Compound, Symmetry, System, Theory, Remark, Result, measured
Ba-Cu compound BaCu, Cmcm, -, rev-vdW-DF2, -, computed VBM–CBM gap 0.0 eV, -
Cu3NbTe2S2, Cmm2, -, r2SCAN+rVV10, -, shear modulus 27 GPa; elastic modulus 68 GPa, -
silver zinc indium sulfide Ag2ZnIn2S5, Cm, -, Boltzmann equation in r2SCAN, -, "fractional contribution of intermode tunnelling to κph at T = 300 K from the phonon Boltzmann equation in r2SCAN 8.43 %; max-to-min anisotropy ratio of the phonon thermal conductivity at 300 K from r²SCAN BTE calculations 1.84; lattice thermal conductivity along the least conductive direction at 300 K (BTE, r2SCAN) 1.01 W/m-K; r2SCAN Boltzmann-equation mean phonon linewidth relative to frequency at 300 K 2.99 %; lattice thermal conductivity (κxx + κyy + κzz)/3 at 300 K (r2SCAN, BTE) 1.37 W/m-K", -
scandium tantalum carbide ScTaC2, R-3m, -, "Ziman's formula (on r2SCAN's electron-phonon coupling, with PBEsol's spin-orbit correction)", -, r2SCAN phonon-limited temperature coefficient of resistivity α at 300 K with any correction for spin-orbit coupling 0.474 % per K, -
CaAl2SnAs4, I-42m, -, r2SCAN+rVV10, -, net magnetic moment μ 0.0 μB per atom, -
Mn5O8, C2/m, "gap: HSE06, wavelength: 589, thickness: 50", "r2SCAN+U with independent particles and HSE06's gap, at 589 nm", -, real part of the refractive index at 589 nm (provided the direct gap exceeds the photon energy) 2.69; refractive-index anisotropy Δn at 589 nm (when below the direct energy gap) 0.298, -
magnesium iridium oxide MgIrO4, P2/c, "double counting: following, bands: r2scan, kelvin: 600", "r2SCAN+DMFT at 600 K, paramagnetic, with an assumed rate for phonons", with mostly assumed scattering, ρ(T = 600 K) calculated within DMFT 173 micro-ohm cm; Seebeck coefficient S at T = 600 K from dynamical mean-field theory -8.8 uV/K, -
BaPd5, P6/mmm, -, DFT (r2SCAN), -, shear modulus 42 GPa; elastic modulus 112 GPa, -
tungsten molybdenum oxide WMo2O6, P42/mnm, -, r2SCANh, -, E_f -2.1 eV/atom, -
Sc2PdCu2, I4/mmm, -, DFT (r2SCAN), -, net magnetic moment μ 0.0 μB per atom, -
orthorhombic barium lead oxide, -, -, B3LYP, -, computed minimum direct band gap 0.82 eV; computed E_gap with SO coupling 0.80 eV; crystallographic density Dx 8.05 g/cm3; energy relative to competing phases 0 meV per atom, "BaPbO3 (perovskite, Pm-3m): density = 8.3 g/cm³"
Mn-Pt-Zn compound Mn2Pt5Zn, Pbam, -, DFT (r2SCAN), -, mean atomic volume 15 Å³ per atom, -